When a free-standing 2.9 nm thick (10-11) film of Ti in P63/mmc (26 atomic layers, both faces Ti-terminated and cut 0.37 Å above the next layer) is calculated with RPBE on rescaled r2SCAN geometries (remark: not checked against measurements), the excess energy over the bulk crystal (0 K) is 0.134 eV/atom and the excess energy per nominal surface area (0 K) is 1.76 J/m².

When an unsupported nanowire of diameter 1.15 nm with its axis along [100], made of Al3Hf in I4/mmm, #139 (D0_22, 24-atom repeat unit (Al18Hf6)) is calculated with r²SCAN (remark: not checked against measurements; partly reconstructed from the ideal cut), the excess energy over the bulk crystal (0 K) is 0.786 eV/atom and the excess energy per nominal surface area (0 K) is 2.13 J/m².